First-principles data

At the r2SCAN+rVV10 level, praseodymium rhodium aluminum silicide (PrRhAl4Si2) [P4/mmm, #123] shows a formation energy of -0.63 eV per atom.
According to r2SCAN, potassium molybdenum nitride (K3MoN3) [C2/m, #12] has a formation energy of -0.49 eV per atom.